Calculated properties

monoclinic NbVO₅(0 1 0) (P2₁/m, #11), thickness t = 9.2 Å | OFR2 (remark: doubtful: it includes the strain energy of another functional's geometry) | surface formation energy 0.79 J/m^2
monoclinic Sc₈Ni₆InSn (P2/m, #10) | DFT-HSE06 | computed bandgap 0.00 eV